Computed values

Q: What does PBE give for neutral VV in zinc-blende SiC at a lattice strain of (+2, +2, −2)%?
A: The zero-phonon line is 1.205 eV, the Huang-Rhys factor S is 0.788 and the Stark dipole along z is -3.00 D.

Task: estimate the ΔSCF r2SCAN result for the OV⁰ defect in cubic SiC.
Answer: zero-phonon line 1.167 eV